compound & system & theory & remark & result \\
\hline
anatase (TiO2) & substitutional Fe impurity at the Ti site, charge +1, spin 3/2, about D2d symmetry & r2SCAN on HSE06 geometries & a lower, rearranged state exists & total spin-up minus spin-down population of the Fe atoms 2.54 electrons; total spin-up minus spin-down population of the O atoms 0.42 electrons; total spin-up minus spin-down population of the Ti atoms 0.04 electrons \\
c-Si & complex of interstitial Fe and a substitutional In atom, charge 0, spin 3/2, about C2v symmetry & PBEsol on HSE06 geometries & - & total spin-up minus spin-down population of the Fe atoms 2.18 electrons; total spin-up minus spin-down population of the In atoms 0.08 electrons; total spin-up minus spin-down population of the Si atoms 0.74 electrons \\